Simulation summary

TlGaS2, sheet; r2SCAN (remark: doubtful); IP 5.79 eV
BiSScTe2, two-dimensional crystal, +2% equibiaxial in-plane strain; PBEsol (remark: doubtful); IP 5.97 eV
ordered W0.5Mo0.5Se2, two-dimensional crystal; PBE; IP 5.22 eV
WS2 (tungsten sulfide), two-dimensional crystal; r2SCAN; IP 5.89 eV
ordered AlSe0.5S0.5, two-dimensional crystal, +2% equibiaxial in-plane strain; LDA; IP 6.11 eV
Hg6O7Si2, two-dimensional crystal, uniaxially strained by +1.2% along a shortest lattice vector; PBE; IP 5.59 eV
ZrS2 (zirconium sulfide), two-dimensional crystal, +1.2% in-plane uniaxial strain perpendicular to the shortest lattice vector; LDA; IP 6.38 eV
MgCdCl4, sheet, +2% uniaxial strain in its plane, at right angles to a shortest lattice vector, other dimensions held; PBE+D3(BJ); IP 7.98 eV
ordered Mo0.25W0.75S0.5Se1.5, two-dimensional crystal, -1.5% equibiaxial in-plane strain; PBE (remark: doubtful); IP 5.06 eV
ordered Sn0.5Ge0.5SSe, two-dimensional crystal; LDA (remark: doubtful); IP 6.40 eV
SnPtSe4 (tin platinum selenide), two-dimensional crystal; PBEsol; IP 5.45 eV
SnO (tin oxide), two-dimensional crystal, +4% equibiaxial in-plane strain; PBEsol; IP 5.26 eV